Calculated properties

Ru(0001), with a quarter layer of O in hcp hollows (2×2), Mg atom (bonded to 6 C, and to O of the surface) of intact adsorbed MgCp2, coverage 0.99 per nm² by r²SCAN on r²SCAN+rVV10 geometries (remark: partly dissociated, with a bond stretched by over 18%) → Bader charge of Mg (ground state) 1.65 e, Bader charge of Mg (with the core hole, counting its charge) 1.96 e, adsorbate's gain of Bader electrons with the core hole (which overstates the charge transfer) 0.65
an extra Mg atom in amorphous Al2O3, charge 0, mean over cells' lowest sites by DFT-r2SCAN (remark: a learned potential made the glass; charge or spin leaves the guest in some cells) → Bader charge of Mg 1.75 e, net spin moment 0 μB
one Mg atom on free-standing monolayer h-BN with a 21.8° tilt boundary of pentagons and heptagons, with N-N bonds, where it lands from above by r²SCAN+rVV10 → Bader charge of Mg 0.08 e, Hirshfeld moment of Mg 0.00 μB, net spin moment 0 μB, shortest Mg-N distance 3.61 Å, shortest Mg-B distance 3.73 Å
bare MgO(100), surface Mg atom (bonded to 5 O, and to Cl of the adsorbate; level with the adsorbate-free surface's top heavy atom; one of 2 alike) beside intact adsorbed AlCl3, coverage 0.71 per nm² by r²SCAN on r²SCAN+rVV10 geometries → Bader charge of Mg (ground state) 1.68 e, Bader charge of Mg (with the core hole, counting its charge) 2.26 e